Formula & Case & Theory & Remark & ⟨d$_{M}$–O⟩ for μ_2-O at the positive polar surface [Å] & Mean Bader charge q$_{B}$ of μ_2-O at the surface on the positive side of the polarization [e] & ⟨d$_{M}$–O⟩ for μ_3-O at the positive polar surface [Å] & Mean Bader charge q$_{B}$ of μ_3-O at the surface on the positive side of the polarization [e] \\
\hline
free-standing Hf$_{0.5}$Zr$_{0.5}$O$_{2}$ slab (parent phase: polar orthorhombic Pca21, orientation: (101), cation layers: 6) & bare faces, alternately stacked Hf and Zr planes, polar direction parallel to c & r²SCAN+rVV10 & not checked against measurements & 2.01 & -1.27 & 2.13 & -1.33 \\